First-principles data

compound, case, method, remark, reaction energy (electronic) [eV], "thermodynamic driving force as ΔG of reaction at 200 °C, each gas at 1 bar [eV]", "thermodynamic driving force as ΔG of reaction at 300 °C, each gas at 1 bar [eV]", "thermodynamic driving force as ΔG of reaction at 400 °C, each gas at 1 bar [eV]"
reaction Ni(acac)2(g) + 6 Zn(C2H5)2(g) → Ni(s) + 6 Zn(g) + 15 C2H4(g) + 4 CO(g) + 7 H2(g), acac: acetylacetonate, r2SCAN+rVV10//rev-vdW-DF2, "this method missed its lab check, putting depositions too far uphill", 23.84, 5.52, 2.20, -1.09
reaction Ir(acac)3(g) + 3/4 CH3OH(g) → Ir(s) + 3 Hacac(g) + 3/4 CO(g), "Hacac: acetylacetone (enol), acac: acetylacetonate", RPBE//rev-vdW-DF2, "this method missed its lab check, putting depositions too far uphill", -0.80, -2.77, -3.13, -3.49
the reaction Mo(C6H6)2(g) + 4 SiH3Cl(g) → MoSi2(s) + C6H6(g) + 2 SiCl2(g) + 3 C2H2(g) + 6 H2(g), -, r2SCAN+rVV10//rev-vdW-DF2, "this method missed its lab check, putting depositions too far uphill", 7.49, 2.32, 1.35, 0.38
the reaction MoF5(g) + 5/4 SiHCl3(g) + 5/4 H2(g) → Mo(s) + 5/4 SiF4(g) + 15/4 HCl(g), -, optB88-vdW//rev-vdW-DF2, "this method missed its lab check, putting depositions too far uphill", -2.55, -3.25, -3.40, -3.55
reaction Co(s) + Al(CH3)3(g) → CoAl(s) + 3/4 C(s) + 9/4 CH4(g), -, RPBE//rev-vdW-DF2, "this method missed its lab check, putting depositions too far uphill", -2.26, -2.55, -2.61, -2.67
the reaction Rh(acac)3(g) + SiHCl3(g) + 5/2 H2(g) → RhSi(s) + 3 CH3CCH(g) + 3 CH2CO(g) + 3 HCl(g) + 3 H2O(g), acac: acetylacetonate, RPBE//rev-vdW-DF2, "this method missed its lab check, putting depositions too far uphill", 7.66, 0.90, -0.40, -1.69
the reaction 2 RuAl(s) + Al(CH3CH(CH2)CH3)3(g) → Ru2Al3(s) + 21/4 C(s) + 27/4 CH4(g), -, RPBE//rev-vdW-DF2, "this method missed its lab check, putting depositions too far uphill", -3.77, -7.59, -8.30, -8.98
reaction Hf(CH3O)(MeCp)2(CH3)(g) + SiHCl3(g) → HfSi(s) + 2 cyclo[C(CH2)CHCHCHCH](g) + CO(g) + H2(g) + CH4(g) + 3 HCl(g), -, optB88-vdW//rev-vdW-DF2, "this method missed its lab check, putting depositions too far uphill", 8.00, 3.39, 2.56, 1.74
reaction Rh(hfac)(CO)2(g) + 5/4 HCHO(g) → Rh(s) + 2 CF3CHO(g) + 1/2 C2H2(g) + 13/4 CO(g) + 1/4 H2(g), hfac: hexafluoroacetylacetonate, rev-vdW-DF2, "this method missed its lab check, putting depositions too far uphill", 3.78, 0.54, -0.07, -0.67
the reaction Cu(acac)2(g) + 4 AlCl3(g) → Cu(s) + 4 AlCl(g) + 3 C2H2(g) + 4 CO(g) + 8 HCl(g), acac: acetylacetonate, optB88-vdW//rev-vdW-DF2, "this method missed its lab check, putting depositions too far uphill", 26.23, 14.84, 12.77, 10.70
reaction 7 Al(C2H5)3(g) + [NiCl2]2(g) → Ni2Al3(s) + 4 Al(C2H5)2Cl(g) + 13 C2H4(g) + 13/2 H2(g), -, RPBE//rev-vdW-DF2, "this method missed its lab check, putting depositions too far uphill", 1.13, -9.74, -11.63, -13.51
the reaction Sc(MeCp)3(g) + SiHCl3(g) → ScSi(s) + 3 cyclo[C(CH2)CHCHCHCH](g) + 1/2 H2(g) + 3 HCl(g), -, optB88-vdW//rev-vdW-DF2, "this method missed its lab check, putting depositions too far uphill", 7.98, 4.38, 3.73, 3.09
reaction Rh(CH2CHCH2)3(g) + AlH(CH3)2(g) → RhAl(s) + 11/3 CH3CHCH2(g), -, RPBE//rev-vdW-DF2, "this method missed its lab check, putting depositions too far uphill", -4.30, -5.42, -5.67, -5.92
reaction RuCl2(CO)3(g) + 5/2 AlH(CH3)2(g) → RuAl(s) + 5/4 Al(CH3)2Cl(g) + 1/4 AlCl3(g) + 3 CO(g) + 5/2 CH4(g), -, rev-vdW-DF2, "this method missed its lab check, putting depositions too far uphill", -4.08, -5.77, -6.14, -6.50
the reaction Ru(C6H6)(chd)(g) + 8 O3(g) → Ru(s) + 12 CO2(g) + 7 H2(g), "chd: 1,3-cyclohexadiene", RPBE//rev-vdW-DF2, "this method missed its lab check, putting depositions too far uphill", -59.60, -66.55, -67.82, -69.10
the reaction Co(acac)2(g) + Si2H6(g) → Co(s) + 2 SiH3OC(CH3)(CHC(CH3)(O))(g), acac: acetylacetonate, rev-vdW-DF2, "this method missed its lab check, putting depositions too far uphill", -1.20, -1.24, -1.26, -1.28
reaction Co(iPr-dad)2(g) + 2 SiH4(g) → CoSi2(s) + 6 C2H4(g) + 4 HCN(g) + 6 H2(g), "iPr-dad: 1,4-diisopropyl-1,4-diazabutadiene", r2SCAN+rVV10//rev-vdW-DF2, "this method missed its lab check, putting depositions too far uphill", 10.56, -0.06, -1.98, -3.91
reaction Ta(N(CH3)2)5(g) + 6 NH3(g) → TaN(s) + 10 HCN(g) + 19 H2(g), -, optB88-vdW//rev-vdW-DF2, "this method missed its lab check, putting depositions too far uphill", 21.04, 2.44, -0.51, -3.50
reaction 3.362 W(s) + CH3CH(CH3)OH(g) → 0.02128 W17O47(s) + 3 WC(s) + 4 H2(g), -, optB88-vdW//rev-vdW-DF2, not checked against measurements, -1.20, -3.46, -3.74, -4.03
reaction 5 TiCpCl3(g) + 27 SiHCl3(g) → Ti5Si3(s) + 24 SiCl4(g) + 5 CpH(g) + 11 H2(g), -, r2SCAN+rVV10//rev-vdW-DF2, "this method missed its lab check, putting depositions too far uphill", 7.51, 4.83, 4.36, 3.90
the reaction Ni(iPr-dad)2(g) + 2 SiH3N(CH3)2(g) → NiSi2(s) + 2 iPr-dad(g) + 2 CH3CN(g) + 6 H2(g), "iPr-dad: 1,4-diisopropyl-1,4-diazabutadiene", rev-vdW-DF2, "this method missed its lab check, putting depositions too far uphill", 2.96, -2.54, -3.49, -4.45
the reaction Ir(hfac)(CO)2(g) → Ir(s) + 15/4 C(s) + 5/4 CF4(g) + 2 CO2(g) + HF(g), hfac: hexafluoroacetylacetonate, r2SCAN+rVV10//rev-vdW-DF2, "this method missed its lab check, putting depositions too far uphill", -3.36, -5.46, -5.87, -6.27
the reaction TiI4(g) + 4 SiH2Cl2(g) → TiSi2(s) + SiCl2(g) + SiI2(g) + 6 HCl(g) + 2 HI(g), -, optB88-vdW//rev-vdW-DF2, "this method missed its lab check, putting depositions too far uphill", 9.26, 5.86, 5.22, 4.57
reaction 1/3 Pt(s) + CH3CH2I(g) → 1/3 PtI3(s) + 3/4 C(s) + 5/4 CH4(g), -, optB88-vdW//rev-vdW-DF2, not checked against measurements, -1.16, -1.17, -1.17, -1.16